Electron carriers in cubic PdSrSi in P2₁3 was studied in r²SCAN with spin–orbit coupling (remark: The undoped crystal's own electrons and holes change the coefficient by 10 μV/K or more up to 10²¹ per cm³ at 300 K, up to 10²¹ at 600 K and up to 10²¹ at 900 K, and the second set's often at heavier doping and lower temperature too. Those values, of which some even have their sign reversed, hang on the overlap, and on giving electrons and holes the same relaxation time. HSE06 gives these bands no gap), where its Seebeck coefficient at 300 K (doping 1e+18 per cm³) equals 9 μV/K, its Seebeck coefficient at 300 K (doping 1e+19 per cm³) equals 9 μV/K, its Seebeck coefficient at 300 K (doping 1e+20 per cm³) equals 9 μV/K and its Seebeck coefficient at 300 K (doping 1e+21 per cm³) equals 9 μV/K.
Mobile holes (h⁺) in trigonal GaLaTeO₆ in P-31c was studied in r²SCAN with spin–orbit coupling, where its Seebeck coefficient at 300 K (doping 1e+18 per cm³) equals 761 μV/K, its Seebeck coefficient at 300 K (doping 1e+19 per cm³) equals 563 μV/K, its Seebeck coefficient at 300 K (doping 1e+20 per cm³) equals 365 μV/K and its Seebeck coefficient at 300 K (doping 1e+21 per cm³) equals 174 μV/K.
Within HSE06 with spin–orbit coupling, electrons in orthorhombic BaSi2 in Pnma is found to have a Seebeck coefficient at 300 K (doping 1e+18 per cm³) of -515 μV/K, a Seebeck coefficient at 300 K (doping 1e+19 per cm³) of -322 μV/K, a Seebeck coefficient at 300 K (doping 1e+20 per cm³) of -166 μV/K and a Seebeck coefficient at 300 K (doping 1e+21 per cm³) of -81 μV/K.
Electron carriers in hexagonal Mo₃TlTe₃ in P6₃/m was studied in HSE06 with spin–orbit coupling, where its Seebeck coefficient at 300 K (doping 1e+18 per cm³) equals 25 μV/K, its Seebeck coefficient at 300 K (doping 1e+19 per cm³) equals 22 μV/K, its Seebeck coefficient at 300 K (doping 1e+20 per cm³) equals -22 μV/K and its Seebeck coefficient at 300 K (doping 1e+21 per cm³) equals -24 μV/K.
Within HSE06 with spin–orbit coupling, electrons in Ba3Sr4O7 in Immm is found to have a Seebeck coefficient at 300 K (doping 1e+18 per cm³) of -515 μV/K, a Seebeck coefficient at 300 K (doping 1e+19 per cm³) of -318 μV/K, a Seebeck coefficient at 300 K (doping 1e+20 per cm³) of -134 μV/K and a Seebeck coefficient at 300 K (doping 1e+21 per cm³) of -36 μV/K.
Within HSE06 with spin–orbit coupling, mobile holes (h⁺) in monoclinic CaGeP₂O₈ in C2/c is found to have a Seebeck coefficient at 300 K (doping 1e+18 per cm³) of 605 μV/K, a Seebeck coefficient at 300 K (doping 1e+19 per cm³) of 408 μV/K, a Seebeck coefficient at 300 K (doping 1e+20 per cm³) of 218 μV/K and a Seebeck coefficient at 300 K (doping 1e+21 per cm³) of 85 μV/K.
Electron carriers in tialite (aluminum titanate) was studied in r²SCAN with spin–orbit coupling, where its Seebeck coefficient at 300 K (doping 1e+18 per cm³) equals -622 μV/K, its Seebeck coefficient at 300 K (doping 1e+19 per cm³) equals -425 μV/K, its Seebeck coefficient at 300 K (doping 1e+20 per cm³) equals -232 μV/K and its Seebeck coefficient at 300 K (doping 1e+21 per cm³) equals -90 μV/K.
Holes in MgZnSe2 in R3m was studied in HSE06 with spin–orbit coupling, where its Seebeck coefficient at 300 K (doping 1e+18 per cm³) equals 517 μV/K, its Seebeck coefficient at 300 K (doping 1e+19 per cm³) equals 324 μV/K, its Seebeck coefficient at 300 K (doping 1e+20 per cm³) equals 158 μV/K and its Seebeck coefficient at 300 K (doping 1e+21 per cm³) equals 52 μV/K.
Within r²SCAN with spin–orbit coupling, electron carriers in cubic InCu₄Y in F-43m (remark: The undoped crystal's own electrons and holes change the coefficient by 10 μV/K or more up to 10²⁰ per cm³ at 300 K, up to 10²⁰ at 600 K and up to 10²⁰ at 900 K, and the second set's often at heavier doping and lower temperature too. Those values, of which some even have their sign reversed, hang on the overlap, and on giving electrons and holes the same relaxation time. r2SCAN can close a real gap. HSE06 gives these bands no gap) is found to have a Seebeck coefficient at 300 K (doping 1e+18 per cm³) of 12 μV/K, a Seebeck coefficient at 300 K (doping 1e+19 per cm³) of 8 μV/K, a Seebeck coefficient at 300 K (doping 1e+20 per cm³) of -32 μV/K and a Seebeck coefficient at 300 K (doping 1e+21 per cm³) of -32 μV/K.
Electron carriers in tetragonal GaInS₂ in I4/mcm was studied in HSE06 with spin–orbit coupling, where its Seebeck coefficient at 300 K (doping 1e+18 per cm³) equals -59 μV/K, its Seebeck coefficient at 300 K (doping 1e+19 per cm³) equals -93 μV/K and its Seebeck coefficient at 300 K (doping 1e+20 per cm³) equals -31 μV/K.
Electron carriers in tetragonal TiCa₂O₄ in I4/mmm was studied in HSE06 with spin–orbit coupling, where its Seebeck coefficient at 300 K (doping 1e+18 per cm³) equals -540 μV/K, its Seebeck coefficient at 300 K (doping 1e+19 per cm³) equals -342 μV/K, its Seebeck coefficient at 300 K (doping 1e+20 per cm³) equals -147 μV/K and its Seebeck coefficient at 300 K (doping 1e+21 per cm³) equals -21 μV/K.
Mobile holes (h⁺) in tetragonal SnBe₂GeAs₄ in I-4 was studied in HSE06 with spin–orbit coupling, where its Seebeck coefficient at 300 K (doping 1e+18 per cm³) equals 373 μV/K, its Seebeck coefficient at 300 K (doping 1e+19 per cm³) equals 208 μV/K, its Seebeck coefficient at 300 K (doping 1e+20 per cm³) equals 92 μV/K and its Seebeck coefficient at 300 K (doping 1e+21 per cm³) equals 32 μV/K.
Within HSE06 with spin–orbit coupling, electron carriers in tetragonal Bi₂Sr₅O₂ in P4/mmm is found to have a Seebeck coefficient at 300 K (doping 1e+18 per cm³) of -342 μV/K, a Seebeck coefficient at 300 K (doping 1e+19 per cm³) of -160 μV/K and a Seebeck coefficient at 300 K (doping 1e+20 per cm³) of -42 μV/K.
Within HSE06 with spin–orbit coupling, holes in olivine-type CaYGaO4 in Pnma is found to have a Seebeck coefficient at 300 K (doping 1e+18 per cm³) of 723 μV/K, a Seebeck coefficient at 300 K (doping 1e+19 per cm³) of 525 μV/K, a Seebeck coefficient at 300 K (doping 1e+20 per cm³) of 330 μV/K and a Seebeck coefficient at 300 K (doping 1e+21 per cm³) of 142 μV/K.
Electron carriers in orthorhombic PdNa₂Se₂ in Cmc2₁ was studied in HSE06 with spin–orbit coupling, where its Seebeck coefficient at 300 K (doping 1e+18 per cm³) equals -569 μV/K, its Seebeck coefficient at 300 K (doping 1e+19 per cm³) equals -371 μV/K, its Seebeck coefficient at 300 K (doping 1e+20 per cm³) equals -179 μV/K and its Seebeck coefficient at 300 K (doping 1e+21 per cm³) equals -44 μV/K.
Electron carriers in orthorhombic Ga₄CaSrO₈ in Imm2 was studied in r²SCAN with spin–orbit coupling, where its Seebeck coefficient at 300 K (doping 1e+18 per cm³) equals -364 μV/K, its Seebeck coefficient at 300 K (doping 1e+19 per cm³) equals -178 μV/K and its Seebeck coefficient at 300 K (doping 1e+20 per cm³) equals -52 μV/K.